DFT results

* Mg31RuC48 (Cm, no. 8): r²SCAN net moment 0.00 μB per atom
* Zn7Ni8CrO16 (C2/m, no. 12): HSE net moment 0.00 μB per atom